Relaxed structures from a DFT study of interstitial F in HfZrO4 (P-1)

They can include metastable forms and reference structures, such as a clean host or a free molecule. Learned potentials proposed many of the starting structures, and made any amorphous part.

A periodic cell (FHf12O48Zr12, charge +2, net moment 1 μB), relaxed in HSE06 with forces of up to 0.66 eV/Å left:
73
Lattice="-6.0065 5.1987 -5.2178 -6.0416 -5.2094 -5.2139 -3.3502 0.0228 10.493" pbc="T T T"
O -8.563 -0.965 -7.052
Zr -10.234 0.187 -6.696
Hf -7.403 -2.462 -6.296
Hf -7.32 2.773 -6.314
O -9.015 1.652 -5.982
O -10.909 -1.317 -5.296
O -6.271 -4.028 -5.088
O -11.353 1.234 -5.075
O -6.124 1.209 -5.119
O -8.107 -1.756 -4.417
O -8.076 3.453 -4.446
Hf -9.807 -2.865 -4.091
Hf -4.803 -2.936 -4.105
Hf -9.782 2.351 -4.123
Hf -4.699 2.415 -4.037
Zr -12.022 -0.27 -3.674
Zr -6.889 -0.259 -3.71
O -8.562 0.885 -3.375
O -10.41 -1.353 -2.688
O -5.307 -1.388 -2.748
O -5.326 3.829 -2.692
O -5.829 -3.91 -2.477
O -10.895 1.306 -2.464
O -5.778 1.311 -2.467
O -2.517 -0.954 -1.871
O -12.765 -1.004 -1.788
O -7.611 -0.915 -1.817
O -7.655 4.25 -1.792
Zr -9.277 0.219 -1.493
Zr -4.222 0.17 -1.492
Zr -14.428 0.162 -1.44
Hf -6.444 -2.415 -1.073
Hf -11.398 -2.321 -1.055
Hf -6.439 2.785 -1.035
O -8.139 -3.527 -0.741
O -3.017 1.627 -0.724
O -8.147 1.694 -0.718
O -4.868 -1.308 -0.1
O -9.957 -1.24 -0.066
O -5.349 1.237 0.157
O -10.493 1.278 0.163
O -12.352 -1.722 0.784
O -7.196 -1.699 0.777
O -7.216 3.492 0.816
Hf -8.844 -2.834 1.145
Hf -8.908 2.36 1.153
Zr -0.926 -0.273 1.546
Zr -5.998 -0.245 1.545
Zr -11.196 -0.228 1.553
O -7.678 -4.313 1.913
O -12.864 0.897 1.905
O -7.707 0.884 1.921
O -2.591 0.852 1.871
O -9.611 -1.378 2.531
O -4.443 -1.373 2.524
O -9.538 3.851 2.544
O -10.015 -3.908 2.798
O -10.055 1.309 2.774
O -4.888 1.329 2.799
O -6.845 -1.089 3.34
Zr -8.573 0.05 3.676
Zr -3.318 0.19 3.76
Hf -5.528 -2.483 4.107
O -7.096 1.601 4.472
O -7.247 -3.546 4.554
O -6.838 0.368 5.01
O -9.163 -1.373 5.143
O -4.119 -1.267 5.172
O -9.071 3.868 5.164
O -4.379 1.329 5.414
F -6.361 -1.76 6.123
Zr -5.049 -0.112 6.842
O -6.747 1.009 7.196

A periodic cell (FHf12O48Zr12, charge +3), relaxed in DD-RSH-CAM with forces of up to 0.46 eV/Å left:
73
Lattice="-6.0065 5.1987 -5.2178 -6.0416 -5.2094 -5.2139 -3.3502 0.0228 10.493" pbc="T T T"
O -8.57 -0.957 -7.07
Zr -10.239 0.191 -6.705
Hf -7.407 -2.455 -6.307
Hf -7.359 2.767 -6.333
O -9.03 1.664 -5.987
O -10.925 -1.322 -5.32
O -6.261 -4.001 -5.092
O -11.343 1.231 -5.069
O -6.148 1.249 -5.136
O -8.126 -1.747 -4.459
O -8.097 3.483 -4.484
Hf -4.79 -2.922 -4.1
Hf -9.83 -2.843 -4.122
Hf -9.784 2.346 -4.114
Hf -4.792 2.558 -4.093
Zr -12.032 -0.273 -3.683
Zr -6.903 -0.261 -3.714
O -8.543 0.906 -3.358
O -10.44 -1.362 -2.704
O -5.296 -1.359 -2.748
O -5.377 3.887 -2.706
O -5.825 -3.881 -2.48
O -10.883 1.302 -2.46
O -5.67 1.335 -2.489
O -7.619 -0.936 -1.85
O -2.521 -0.912 -1.93
O -12.784 -1.022 -1.795
O -7.685 4.235 -1.827
Zr -9.289 0.201 -1.499
Zr -4.265 0.102 -1.444
Zr -14.402 0.194 -1.442
Hf -6.464 -2.424 -1.064
Hf -11.435 -2.351 -1.047
Hf -6.446 2.787 -1.048
O -3.051 1.635 -0.85
O -8.13 -3.539 -0.726
O -8.103 1.631 -0.698
O -9.994 -1.272 -0.075
O -4.881 -1.312 -0.1
O -5.34 1.219 0.166
O -10.463 1.261 0.154
O -12.391 -1.711 0.785
O -7.205 -1.682 0.791
O -7.216 3.494 0.787
Hf -8.847 -2.826 1.138
Hf -8.874 2.32 1.139
Zr -0.97 -0.226 1.535
Zr -11.195 -0.22 1.562
Zr -6.013 -0.235 1.597
O -7.68 -4.31 1.922
O -12.871 0.89 1.902
O -2.604 0.887 1.855
O -7.675 0.925 1.995
O -9.6 -1.375 2.542
O -4.46 -1.374 2.523
O -9.508 3.814 2.543
O -10.012 -3.923 2.782
O -10.053 1.292 2.767
O -4.878 1.333 2.796
O -6.805 -1.005 3.439
Zr -8.563 0.056 3.702
Zr -3.317 0.2 3.743
Hf -5.529 -2.474 4.108
O -7.244 -3.531 4.555
O -7.042 1.448 4.658
O -9.11 3.897 5.145
O -9.171 -1.348 5.159
O -4.073 -1.291 5.165
O -4.358 1.288 5.406
O -6.831 0.398 5.523
F -6.288 -1.835 6.148
Zr -4.889 -0.204 6.823
O -6.762 0.918 6.834

A periodic cell (FHf12O48Zr12, charge +2, net moment 1 μB), relaxed in DD-RSH-CAM with forces of up to 0.19 eV/Å left:
73
Lattice="-6.0065 5.1987 -5.2178 -6.0416 -5.2094 -5.2139 -3.3502 0.0228 10.493" pbc="T T T"
O -8.582 -0.988 -7.077
Zr -10.228 0.187 -6.692
Hf -7.41 -2.466 -6.297
Hf -7.319 2.771 -6.315
O -8.997 1.63 -5.96
O -10.924 -1.318 -5.303
O -6.259 -4.028 -5.077
O -11.339 1.237 -5.066
O -6.097 1.205 -5.111
O -8.088 3.476 -4.47
O -8.124 -1.734 -4.443
Hf -9.805 -2.865 -4.089
Hf -4.795 -2.935 -4.102
Hf -9.776 2.353 -4.123
Hf -4.697 2.419 -4.025
Zr -12.028 -0.267 -3.676
Zr -6.893 -0.261 -3.713
O -8.543 0.908 -3.353
O -5.323 -1.385 -2.757
O -10.425 -1.347 -2.694
O -5.343 3.83 -2.696
O -5.811 -3.912 -2.47
O -10.879 1.309 -2.455
O -5.765 1.312 -2.456
O -2.528 -0.972 -1.89
O -12.772 -1.012 -1.806
O -7.63 -0.936 -1.843
O -7.673 4.23 -1.813
Zr -9.27 0.224 -1.492
Zr -4.216 0.171 -1.494
Zr -14.421 0.161 -1.435
Hf -6.449 -2.415 -1.077
Hf -11.399 -2.315 -1.06
Hf -6.446 2.786 -1.03
O -8.126 -3.549 -0.717
O -3.004 1.606 -0.702
O -8.132 1.671 -0.691
O -4.88 -1.312 -0.111
O -9.968 -1.237 -0.076
O -5.337 1.238 0.166
O -10.484 1.284 0.17
O -7.214 -1.68 0.75
O -12.364 -1.707 0.763
O -7.232 3.513 0.799
Hf -8.841 -2.836 1.145
Hf -8.905 2.358 1.158
Zr -6.006 -0.251 1.546
Zr -0.933 -0.272 1.547
Zr -11.204 -0.227 1.548
O -7.664 -4.293 1.937
O -12.852 0.911 1.927
O -7.696 0.896 1.943
O -2.574 0.875 1.896
O -9.626 -1.375 2.524
O -4.456 -1.369 2.514
O -9.551 3.853 2.54
O -10.004 -3.916 2.806
O -10.044 1.301 2.781
O -4.874 1.331 2.808
O -6.854 -1.107 3.32
Zr -8.572 0.034 3.666
Zr -3.317 0.192 3.762
Hf -5.536 -2.478 4.103
O -7.073 1.579 4.492
O -7.238 -3.56 4.572
O -6.833 0.384 4.996
O -9.174 -1.378 5.132
O -4.134 -1.264 5.166
O -9.08 3.865 5.162
O -4.376 1.333 5.422
F -6.373 -1.748 6.103
Zr -5.051 -0.112 6.846
O -6.741 1.016 7.204
